When Ga2TeSe2 in P1 is calculated with HSE06, the excess enthalpy over a mechanical mixture of Cc Ga2Se3 and Cc Ga2Te3 is 8.033 meV atom⁻¹.